We ran r²SCAN on Ba<sub>2</sub>MgIn in No. 63 and found that its formation energy is -0.38 eV per atom.
We ran r²SCAN+rVV10 on Ba<sub>2</sub>AuSnSe<sub>5</sub> in No. 36 and found that its formation energy is -1.19 eV per atom.
We ran r²SCAN on Ni<sub>5</sub>RuZn<sub>6</sub> in No. 65 and found that its formation energy is -0.21 eV per atom.
When Sr5Pb3F in I4/mcm is calculated with r²SCAN, the formation energy is -1.31 eV per atom.
We ran r²SCAN on MgHfZn<sub>2</sub> in No. 123 and found that its formation energy is -0.17 eV per atom.
When Yb<sub>2</sub>Zn(SO<sub>4</sub>)<sub>2</sub>(TeO<sub>3</sub>)<sub>2</sub> in No. 2 is calculated with r²SCAN, the formation energy is -1.96 eV per atom.
We ran r²SCAN+rVV10 on BaMgMnTe<sub>3</sub> in No. 63 and found that its formation energy is -1.22 eV per atom.
When MgCu<sub>4</sub>Sb<sub>2</sub> in No. 136 is calculated with r²SCAN, the formation energy is -0.02 eV per atom.
When RbTlGe<sub>2</sub>Br<sub>6</sub> in No. 15 is calculated with r²SCAN+rVV10, the formation energy is -0.93 eV per atom.
We ran r²SCAN+rVV10 on CaLa<sub>2</sub>Se<sub>4</sub> in No. 227 and found that its formation energy is -2.20 eV per atom.
When BaPaAs<sub>2</sub> in No. 166 is calculated with r²SCAN+rVV10, the formation energy is -1.33 eV per atom.
When La<sub>8</sub>CuAg<sub>2</sub> in No. 12 is calculated with r²SCAN, the formation energy is -0.12 eV per atom.